DFT results

HSE06+D3(BJ) gives monoclinic C₁₂H₈N₄O₂ (C2/m) a theoretical smallest direct gap of 2.376 eV.
rev-vdW-DF2 predicts that monoclinic Bi₂SrO₄ (C2/m) (pressurized to 2 GPa) has a theoretical smallest direct gap of 2.516 eV.
HSE06 hybrid DFT predicts that orthorhombic CsO₂Cl (Cmcm) (ε_biax = +3% in the (100) plane, all other strains zero) has a theoretical smallest direct gap of 4.420 eV, a hole mass (harmonic mean over directions) of 2.509 m_e, an energy relative to the unstrained cell of 2.443 meV/atom and a mean in-plane stress, positive in tension of 0.711 GPa.
mBJ gives Na4KI5 (R-3m) (on the lattice of Na4AgI5) a theoretical smallest direct gap of 5.682 eV.
HSE06 hybrid DFT predicts that monoclinic Ag₄Ge₂S₄TeSe (Cm) (+2% equibiaxial strain in (001)) has a theoretical smallest direct gap of 1.424 eV.
B3LYP predicts that Li3Sc3Pd2PtSi3 (Imm2) has a theoretical smallest direct gap of 1.733 eV.
HSE06 hybrid DFT gives orthorhombic TiHf₂GeO₈ (Cmmm) a theoretical smallest direct gap of 3.374 eV.
HSE06+D3 gives monoclinic CHN₅O₃ (Cc) a theoretical smallest direct gap of 4.881 eV.